Cu2CdSiSe3Te (space group Cm), (010) surface, 4.1 Å film by hybrid DFT (HSE06) => E$_{surf}$ 0.34 J/m²
Nb2Au (space group P4/nmm), (100) surface, 5.0 Å film by MACE-MPA-0 (machine-learned potential) => E$_{surf}$ 1.92 J/m²
monoclinic WP$_{4}$(001) surface (space group C2/c), 10.9 Å film by rMS-RPBEl (remark: doubtful: it includes the strain energy of another functional's geometry) => E$_{surf}$ 0.94 J/m²
rhombohedral Sn$_{6}$GaIn$_{8}$(10$\bar{1}$1) surface (space group R$\bar{3}$), 13.6 Å film by DFT (LDA) (remark: doubtful: it includes the strain energy of another functional's geometry) => E$_{surf}$ 0.48 J/m²
tetragonal Fe$_{4}$YSi$_{2}$(100) surface (space group P4$_{2}$/mnm), 10.5 Å film by hybrid DFT (HSE06) (remark: doubtful: it includes the strain energy of another functional's geometry) => E$_{surf}$ 2.09 J/m²
orthorhombic NiTi$_{2}$(110) surface (space group Cmcm), 8.5 Å film by SevenNet-0 (machine-learned potential) => E$_{surf}$ 1.74 J/m²
orthorhombic Ni$_{2}$SrSi(100) surface (space group Pmmn), 7.9 Å film by DFT-PBEsol => E$_{surf}$ 1.44 J/m²
AgGa2Al3 (space group C2/m), (010) surface, 13.0 Å film by DFT (LDA) (remark: doubtful: it includes the strain energy of another functional's geometry) => E$_{surf}$ 1.02 J/m²
cubic Pd$_{12}$W(001) surface (space group Im$\bar{3}$), 7.3 Å film by vdW-DF3-opt2 (remark: doubtful: it includes the strain energy of another functional's geometry) => E$_{surf}$ 2.03 J/m²
monoclinic Ni$_{8}$Co$_{4}$Fe(100) surface (space group C2/m), 11.7 Å film by PET-OMat-S (machine-learned potential) => E$_{surf}$ 2.60 J/m²
hexagonal MoFe$_{2}$(10$\bar{1}$0) surface (space group P6$_{3}$/mmc), 8.0 Å film by EAM (force field) => E$_{surf}$ 2.18 J/m²
V5Mo (space group C2/m), (100) surface, 11.0 Å film by optB88-vdW (remark: doubtful: it includes the strain energy of another functional's geometry) => E$_{surf}$ 2.87 J/m²